First-principles data

We ran LDA on a neutral N vacancy (next to 6 Zr) in HfZr3N4 (P-6m2) (32-atom cell, from the pure elements) (remark: doubtful: it includes the strain energy of another functional's geometry) and found that its E_f is 4.64 eV. We ran SCAN on a neutral Sb monovacancy in rhodium antimonide (Rh2Sb) (No. 62) (24-atom cell, Rh-rich) (remark: doubtful: it includes the strain energy of another functional's geometry) and found that its E_f is 2.70 eV. When neutral antisite Y on the In sublattice in indium yttrium aluminum nitride (InYAl2N4) (No. 156) (under +3% of biaxial strain in the (0001) plane (on the ordered crystal's own axes), 32-atom cell, from the pure elements) is calculated with PET-OMat-S (machine-learned potential), the E_f is -2.91 eV. We ran HSE06 on a neutral La monovacancy in intermetallic LaPtCu4 (No. 216) (24-atom cell, from the pure elements) (remark: doubtful: it includes the strain energy of another functional's geometry) and found that its E_f is 3.60 eV. When a neutral Ba monovacancy in barium iron phosphide (BaFeP) (No. 129) (24-atom cell, from the pure elements) is calculated with LDA (remark: doubtful: it includes the strain energy of another functional's geometry), the E_f is 2.71 eV. When a neutral Ag monovacancy (site 3 of 4) in intermetallic Ag5In2Sn (No. 47) (32-atom cell, from the pure elements) is calculated with SevenNet-0 (machine-learned potential), the E_f is 0.18 eV. We ran r2SCAN+SOC on a neutral B interstitial in Zr3NiAuCuAl3 (No. 143) (27-atom cell, from the pure elements) (remark: doubtful: it includes the strain energy of another functional's geometry) and found that its E_f is 0.66 eV. We ran HSE06 on a neutral Sb vacancy (site 2 of 3) in In2PSb (Pm) (24-atom cell, from the pure elements) (remark: doubtful: it includes the strain energy of another functional's geometry) and found that its E_f is 2.78 eV. When neutral antisite Ag on the Mg sublattice in intermetallic Mg2YAg (No. 63) (32-atom cell, from the pure elements) is calculated with MACE-MPA-0 (machine-learned potential), the E_f is -0.08 eV. We ran r2SCAN+rVV10 on a neutral native Se interstitial in Ac2MnO2Se2 (No. 2) (28-atom cell, from the pure elements) (remark: doubtful: it includes the strain energy of another functional's geometry) and found that its E_f is 1.42 eV. We ran r2SCAN on neutral antisite Ga on the Y sublattice in intermetallic Y2Cu4GaAl3 (No. 115) (30-atom cell, from the pure elements) and found that its E_f is 3.34 eV. When a neutral V-on-Te antisite in VPt2Se4Te2 (C2/m) (27-atom cell, from the pure elements) is calculated with PET-OMat-S (machine-learned potential) (remark: doubtful: it includes the strain energy of another functional's geometry), the E_f is 1.35 eV. We ran GAM on a neutral Hf monovacancy in intermetallic Hf2Ti3Rh (No. 166) (24-atom cell, from the pure elements) (remark: doubtful: it includes the strain energy of another functional's geometry) and found that its E_f is 5.41 eV. We ran rVV10 on neutral antisite Ru on the Se sublattice (site 1 of 4) in tantalum ruthenium selenide (Ta3RuSe8) (No. 8) (24-atom cell, from the pure elements) (remark: doubtful: it relaxed to a cell whose proportions differ from the given one's by over 8%) and found that its E_f is 3.69 eV. When a neutral B monovacancy in Ga3BN2P2 (No. 156) (32-atom cell, from the pure elements) is calculated with r2SCAN+D4, the E_f is 3.09 eV. When a neutral Ge monovacancy in strontium silver germanide (SrAg4Ge2) (No. 10) (28-atom cell, from the pure elements) is calculated with BLYP (remark: doubtful: it includes the strain energy of another functional's geometry), the E_f is 0.16 eV. We ran LDA on a neutral Hg monovacancy (site 1 of 4) in Hg7STe6 (No. 119) (28-atom cell, from the pure elements) and found that its E_f is 1.51 eV. We ran r2SCAN+SOC on a neutral Sc monovacancy in Sc2Ir5B2Si (No. 127) (40-atom cell, from the pure elements) (remark: doubtful: it includes the strain energy of another functional's geometry) and found that its E_f is 3.92 eV. When a neutral In monovacancy in inverse perovskite La3InN (40-atom cell, from the pure elements) is calculated with PBEsol (remark: doubtful), the E_f is 3.30 eV. When a neutral Fe monovacancy (site 1 of 2) in intermetallic MnFe6Ga (No. 187) (24-atom cell, from the pure elements) is calculated with MACE-MPA-0 (machine-learned potential), the E_f is 1.43 eV. When a neutral Sb monovacancy in scandium titanium bismuth antimonide (Sc2Ti2BiSb) (No. 107) (30-atom cell, from the pure elements) is calculated with HSE06 (remark: doubtful: it includes the strain energy of another functional's geometry), the E_f is 4.64 eV. When a neutral Mg monovacancy in intermetallic MgPt3 (No. 139) (32-atom cell, Mg-rich) is calculated with LDA (remark: doubtful: it includes the strain energy of another functional's geometry), the E_f is 3.95 eV. When neutral antisite K on the La sublattice in potassium lanthanum titanium oxide (KLaTi2O6) (No. 44) (40-atom cell, from the pure elements) is calculated with r2SCAN, the E_f is 7.94 eV. When a neutral Ru monovacancy (site 7 of 7) in intermetallic MoRu7Co2 (No. 8) (30-atom cell, from the pure elements) is calculated with SevenNet-0 (machine-learned potential), the E_f is 1.94 eV. We ran PBEsol on a neutral Ni vacancy (site 1 of 4) in Zr2CoNi9 (P4/mmm) (48-atom cell, from the pure elements) and found that its E_f is 1.86 eV. When a neutral As monovacancy (next to 2 Ga and 2 In) in In7GaP6As2 (No. 6) (32-atom cell, from the pure elements) is calculated with r2SCAN, the E_f is 2.93 eV. When neutral antisite Nb on the Zn sublattice (site 2 of 3) in intermetallic Hf4NbZn5 (No. 123) (40-atom cell, from the pure elements) is calculated with PET-OMAD-S (machine-learned potential), the E_f is 0.14 eV. We ran PBEsol on neutral antisite Zn on the Mg sublattice in magnesium mercury zinc telluride (Mg2HgZn2Te5) (No. 44) (30-atom cell, from the pure elements) and found that its E_f is 0.89 eV. When a neutral O monovacancy (site 2 of 5) in LiUBO5 (No. 14) (32-atom cell, from the pure elements) is calculated with PBEsol, the E_f is 4.59 eV. We ran r2SCAN on neutral antisite Cd on the Zn sublattice (site 3 of 3) in cadmium zinc tin oxide (CdZn3SnO6) (No. 160) (33-atom cell, from the pure elements) and found that its E_f is 0.46 eV. When a neutral H interstitial in lanthanum iron aluminum oxide (La2FeAlO6) (No. 148) (40-atom cell, from the pure elements) is calculated with r2SCAN (remark: not the ground state), the E_f is 1.36 eV. When neutral antisite Nb on the Hf sublattice (11-fold site) in intermetallic Hf6NbSn2 (No. 157) (27-atom cell, from the pure elements) is calculated with MACE-MPA-0 (machine-learned potential) (remark: doubtful: it relaxed to a cell whose proportions differ from the given one's by over 8%), the E_f is 0.65 eV.